β-phase Si₃N₄ (0001) surface functionalized with NH₂ at 6.0 groups/nm² and NH at 6.0 groups/nm², etch step (*N)2(*NH)Si(OCH3) + HCl(g) → (*N)2(*NH)SiCl + CH3OH(g) (HCl replacing OCH3), simulation cell of 1.50 nm² by r²SCAN+rVV10 (remark: this method missed its lab check on barriers; a higher saddle may lie on the way; the saddle may be that of another motion) -> saddle-point energy relative to the separated-reactant asymptote 1.25 eV, reverse barrier height measured from the adsorbed product state 1.56 eV
α-cristobalite SiO2(101) with 4.9 single silanols per nm², etch step (*O)3Si(OH) + HF(g) + NH3(g) → (*O)2SiF(OH) + *OH + NH3(g) (HF breaking the Si-O back bond, with NH3 as the proton's relay), 1.63 nm² cell by r²SCAN+rVV10 (remark: this method missed its lab check on barriers; a barrierless path may exist; a higher saddle may lie on the way; the saddle covers only a later part of the step) -> saddle-point energy relative to the separated reactants -0.72 eV
Si(100) 2×1 with both atoms of every dimer bearing one Cl, etch step Cl(g) → Cl (on its neighbour Si), with the surface's C-Si (the named bond) parted (the first reaction of Cl• near the C-Si dimer bond of (*Si)2(*SiCl)CCl; C in place of the reacting Si atom), surface area of 1.18 nm² per cell by RPBE//r²SCAN+rVV10 (remark: r2SCAN+rVV10 missed its lab check on barriers; another bond may react more easily; semilocal DFT tends to lower or remove radicals' barriers; the etchant has already bound at the start; the saddle may be that of another motion; without the halogen atom's spin-orbit coupling) -> saddle-point energy relative to the separated reactants 0.02 eV
glassy As₂Se₃, reaction As-Se + HF → As-F + H-Se of one molecule with one As-Se bond, attack at the As of one AsSe3 unit, 2.43 Å bond picked for low final-state energy, leaving Se shared by 2 As with a bridging angle of 88° by rev-vdW-DF2 on r²SCAN+rVV10 geometries (remark: barely checked against measurements; a learned potential made the glass; other bonds change too; probably about 0.2 eV too low, to judge by coupled cluster on molecules; the highest of 3 saddles) -> relative TS energy ΔETS (w.r.t. the gas-phase reactant and guest-free glass) 0.85 eV, transition-state energy above the molecule's lowest state beside the bond 1.26 eV
glassy InGaZnO₄, reaction Ga-O + H2O → Ga-OH + H-O of one molecule with one Ga-O bond, attack at Ga with 4 O nearest neighbors, breaking a typical 1.84 Å bond to O, which has 2 Ga and 1 Zn neighbors and bond angles of 118° and 122° with that bond by r²SCAN on r²SCAN+rVV10 geometries (remark: barely checked against measurements; a learned potential made the glass; other bonds change too; probably about 0.2 eV too low, to judge by coupled cluster on molecules; the search is unsure in glasses with a metal; the attacked bond doesn't fully break; includes a lasting rearrangement of the glass) -> relative TS energy ΔETS (w.r.t. the gas-phase reactant and guest-free glass) 1.62 eV
glassy GeSe₂, reaction Se-Se + H2S → Se-SH + H-Se of one molecule with one Se-Se bond, one bond chosen as typical (2.35 Å), attacked Se coordinated by 1 Se and 1 Ge, leaving Se by 1 Se and 1 Ge, angle to the bond 94° by r²SCAN on r²SCAN+rVV10 geometries (remark: barely checked against measurements; a learned potential made the glass; probably about 0.2 eV too low, to judge by coupled cluster on molecules; the highest of 2 saddles; leaves out any barrier to the bond's final parting; a higher saddle may lie on the way) -> relative TS energy ΔETS (w.r.t. the gas-phase reactant and guest-free glass) 1.53 eV, transition-state energy above the molecule's lowest state beside the bond 1.56 eV
amorphous GeS2, reaction S-S + HBr → S-Br + H-S of one molecule with one S-S bond, mean over 3 typical bonds by r²SCAN+rVV10 (remark: barely checked against measurements; a learned potential made the glass; probably about 0.2 eV too low, to judge by coupled cluster on molecules; many such bonds gave no path; at some sites a higher saddle may lie on the way) -> relative TS energy ΔETS (w.r.t. the gas-phase reactant and guest-free glass) 1.25 eV, transition-state energy above the molecule's lowest state beside the bond 1.58 eV
x = 1.5 composition of a-SiOₓ modeled by Si₄₄O₆₆, reaction Si-O + H2 → Si-H + H-O of one molecule with one Si-O bond, average of 3 typical bonds by rev-vdW-DF2 on r²SCAN+rVV10 geometries (remark: barely checked against measurements; the glass is a bond-switching model; probably about 0.2 eV too low, to judge by coupled cluster on molecules; at some sites the attacked bond doesn't fully break; at some sites a higher saddle may lie on the way) -> relative TS energy ΔETS (w.r.t. the gas-phase reactant and guest-free glass) 2.59 eV, transition-state energy above the molecule's lowest state beside the bond 2.53 eV
glassy Si₂N₂O, reaction Si-N + CH3OH → Si-OCH3 + H-N of one molecule with one Si-N bond, single site selected for low ETS, d(Si–N) = 1.72 Å, attacked Si bonded to 1 O + 3 N, leaving N to 3 Si, ∠Si–N–Si = 87° and 122° from this bond by r²SCAN on r²SCAN+rVV10 geometries (remark: barely checked against measurements; a learned potential made the glass; probably about 0.2 eV too low, to judge by coupled cluster on molecules; the attacked bond doesn't fully break) -> relative TS energy ΔETS (w.r.t. the gas-phase reactant and guest-free glass) 1.42 eV, transition-state energy above the molecule's lowest state beside the bond 1.05 eV